With r2SCAN meta-GGA, we obtain for a Br substitutional on O in low quartz (SiO<sub>2</sub>) (charge +1, atom: Si with 3 O at 1.58 to 1.59 Å and 1 Br at 2.30 Å, 2.3 Å from the defect) a Bader charge of Si (ground state) of 3.14 e and a change in the Bader charge of Si (from the perfect crystal) of -0.09 e.
Calculations on a surface Si atom (bonded to 2 Si, and to Cl and P of the adsorbate; 0.1 Å below the adsorbate-free surface's top heavy atom) beside reacted PCl3 (split into P (on Si) and 3 × Cl (on Si)) on unpassivated silicon (100) in the p(2×2) tilted-dimer structure (adsorbed at a surface density of 0.85 × 10¹⁴ per cm²) with r2SCAN on r2SCAN+rVV10 geometries (remark: other products may be lower) yield a Bader charge of Si (ground state) of 1.17 e and a Bader charge of Si (with the core hole, counting its charge) of -0.24 e.
Calculations on the N self-interstitial in β-Si<sub>3</sub>N<sub>4</sub> (space group P6<sub>3</sub>/m, No. 176) (charge +1, on the N site with 3 Si at 1.73 Å, atom: Si with 5 N at 1.72 to 1.87 Å, 1.9 Å from the defect) with r2SCAN meta-GGA yield a Bader charge of Si (ground state) of 3.12 e and a change in the Bader charge of Si (from the perfect crystal) of 0.04 e.
Calculations on the vacancy–B complex (v<sub>Si</sub>–B<sub>C</sub>) in 4H-SiC (space group P6<sub>3</sub>mc, No. 186) (4H host, complex of charge -3 spanning the Si site (4 C atoms 1.88–1.89 Å away) and the C site (4 Si atoms 1.88–1.90 Å away)) with r2SCAN meta-GGA yield a Bader charge of Si (mean over 3 atoms 2.4 Å from the defect's centre) of 2.56 e, a Bader charge of C (mean over 3 atoms 2.5 Å from the defect's centre) of -2.60 e, a Bader charge of Si (mean over 6 atoms 3.2 Å from the defect's centre) of 2.74 e and a Bader charge of Si (mean over 3 atoms 3.8 Å from the defect's centre) of 2.73 e.